{"compound": "C4H12F4O2Te2Pb2", "space_group": "P-1, No. 2", "system": "at a pressure of 4.5 GPa", "method": "r2SCAN+rVV10", "cell parameter a [angstrom]": 5.667, "length of lattice vector b [angstrom]": 6.963, "lattice parameter c [angstrom]": 7.467, "calculated density [g/cc]": 5.297, "mean distance to the closest neighbouring atom [angstrom]": 1.452}
{"compound": "Al3Ru", "space_group": "P6_3/mmc, No. 194", "method": "HSE06", "cell volume per atom [Å3/atom]": 15}
{"compound": "Hg2Ge2PAs3", "space_group": "C2", "system": "C2 order with 42% unlike pairs", "method": "SevenNet-l3i5 (machine-learned potential)", "polycrystalline shear wave velocity [km/s]": 1.681, "Debye temperature from elastic wave velocities [K]": 190.7}
{"compound": "MoNbS6Ti", "space_group": "P3m1, No. 156", "method": "rVV10", "formation energy from the elements [eV per atom]": -1.1}
{"compound": "silver aluminum disulfide", "space_group": "R-3m, No. 166", "method": "mBJ", "remark": "doubtful", "hole effective mass (harmonic mean over directions) [mₑ]": 1.140}
{"compound": "Cu2GeSe4Sr", "space_group": "I-42m, No. 121", "method": "PBEsol+D3", "remark": "doubtful: it includes the strain energy of another functional's geometry", "formation energy from the elements [eV per atom]": -0.6}
{"compound": "YHfNO2", "space_group": "I212121", "system": "at 10 GPa", "method": "PBEsol", "cell volume per atom [Å3/atom]": 12}
{"compound": "YSb2", "space_group": "P4/nmm", "method": "rMS-RPBEl", "average DOS within approximately ±0.4 eV of the Fermi level [states/eV per atom]": 0.540}
{"compound": "Mo3PtB4", "space_group": "Pmmm", "method": "r2SCAN", "cell parameter a [angstrom]": 3.068, "length of lattice vector b [angstrom]": 3.192, "lattice parameter c [angstrom]": 8.510, "calculated density [g/cc]": 10.48, "mean distance to the closest neighbouring atom [angstrom]": 2.069, "shortest Pt–X distance (X in the first shell) [angstrom]": 2.374}
{"compound": "C4HfSi3", "space_group": "Amm2, No. 38", "system": "Imm2 ordering, 42% unlike pairs", "method": "GFN1-xTB (tight binding)", "cell volume per atom [Å3/atom]": 12}
{"compound": "Hg3S4Sn", "space_group": "P-43m, No. 215", "method": "evGW0@PBEsol", "theoretical energy band gap [eV]": 0.9}
{"compound": "N6SSb4", "space_group": "Pnnm, No. 58", "method": "DD-r2SCANH", "theoretical energy band gap [eV]": 2.2}
{"compound": "CoNi3Ru3", "space_group": "Imm2, No. 44", "method": "PBEsol", "formation energy from the elements [eV per atom]": 0.1}
{"compound": "Co2PdGeSi2", "space_group": "P4/mmm", "system": "at 12 GPa", "method": "PBEsol", "magnetization M [μB per atom]": 0.2}
{"compound": "γ′-Co3Ti", "system": "[111] axis strained uniaxially by +2.4%", "method": "PBEsol", "remark": "doubtful", "average strain perpendicular to the loading direction [%]": -0.541}
{"compound": "F3H6O3V", "space_group": "R3m, No. 160", "method": "r2SCANh", "largest local spin magnetic moment μ_spin [μB]": 1.869}